Computed values

Zr24IrO47 [P1], neutral O vacancy by DFT (PBEsol) → change in net spin moment caused by a single vacancy 0.00 μB
half-Heusler MnPdTe by r2SCAN meta-GGA → V/N 20.9 Å³/atom
Zr₁₂Pb₅C₈ [No. 194] by r2SCAN meta-GGA → net magnetic moment μ 0.00 μB/atom
Zn₇Al₂₂O₄₀ [No. 1] by HSE06 hybrid DFT → calculated energy band gap 5.41 eV
Ni₃O₄ [No. 65] by r2SCAN meta-GGA → density 5.84 g/cc, formation energy with respect to competing phases 10 meV/atom, cohesive energy of the solid 4.73 eV/atom
LaAs [Pm-3m], (221) surface by r2SCAN+rVV10 (remark: perhaps lowered by a distortion) → surface energy per unit area 0.83 J m⁻²
La3IrO6 [P21/c], (102) surface by r2SCAN meta-GGA → surface energy per unit area 1.12 J m⁻²
NaNbS6 [Cc], (001) surface by r2SCAN+rVV10 (remark: may be polar) → surface energy per unit area 0.56 J m⁻²